First-principles data

barium bismuth oxide (BaBiO3) (Imma) by r2SCAN → density 7.90 g/cm³; vs observed: BaBiO3 (orthorhombic): density 7.88 g/cm³
GaIrSr4 (C2/c) by r2SCAN → density 4.99 g/cm³
hcp platinum by r2SCAN → density 21 g/cm³; vs observed: Pt (cubic, Fm-3m): density 21.5 g/cm³ (298 K)
Sn2Pd2Ba (C2/m) by r2SCAN (remark: elastically unstable) → density 7.70 g/cm³
AlTl2F5 (Cmcm) by r2SCAN → density 6.06 g/cm³
RuLi2Br6 (P-31m) by r2SCAN+rVV10 → density 4.40 g/cm³
PdNiBaSb2 (I-4m2) by r2SCAN → density 7.55 g/cm³
FeCoLaSrO6 (Cm) by r2SCAN+U → density 6.37 g/cm³
CuHfF6 (Fm-3m) by r2SCAN → density 4.60 g/cm³
Zn3Pd4 (R-3) by r2SCAN (remark: elastically unstable) → density 10.5 g/cm³
Sr2AgIn3Ga4 (P-4m2) by r2SCAN → density 6.27 g/cm³
Cu4BaAs2 (R-3m) by r2SCAN (remark: elastically unstable) → density 7.18 g/cm³
tantalum triselenide (TaSe3) (Pmmn) by r2SCAN+rVV10 (remark: elastically unstable) → density 7.63 g/cm³
lead tetragermanate (PbGe4O9) (P321) by r2SCAN → density 5.93 g/cm³; vs observed: PbGe4O9 (otjisumeite): density 5.77 g/cm³ (single crystal, calculated from X-ray cell)
Ti5NbMn6 (Immm) by r2SCAN → density 6.67 g/cm³
Co13Y3B2 (P6/mmm) by r2SCAN → density 7.60 g/cm³
Ag2K3F7 (Ccce) by r2SCAN → density 3.82 g/cm³
Zn3Ni4 (R-3) by r2SCAN (remark: elastically unstable) → density 8.98 g/cm³
zinc metasilicate (ZnSiO3) (Ibam) by r2SCAN (remark: elastically unstable) → density 3.80 g/cm³; vs observed: ZnSiO3 (ilmenite, R-3): density 5.253 g/cm³ (X-ray density, powder X-ray diffraction)
Al3ZnPd (Cmce) by r2SCAN → density 5.27 g/cm³
Ag3NiF7 (C2/m) by r2SCAN+U → density 5.80 g/cm³
Bi4As3S (Pm) by r2SCAN+rVV10 → density 8.41 g/cm³
Pt2IrFe2 (Immm) by r2SCAN → density 16.4 g/cm³
Ga2In2Au4Ba3 (P-3m1) by r2SCAN → density 8.25 g/cm³
CuYbAs2 (P4/nmm) by r2SCAN → density 8.68 g/cm³
Nb2ZnIn (I4/mmm) by r2SCAN → density 8.60 g/cm³
La4Cu3Ge (Pmm2) by r2SCAN → density 6.62 g/cm³
GaAg2GeS4 (I-4) by r2SCAN (remark: elastically unstable) → density 4.47 g/cm³
Sc3Co (Pnma) by r2SCAN → density 3.95 g/cm³
Mg2BaF7 (Cmmm) by r2SCAN → density 4.08 g/cm³
Mo3CsS3 (P6_3/m) by r2SCAN → density 5.05 g/cm³
BaMgZnO3 (Cmcm) by r2SCAN → density 5.70 g/cm³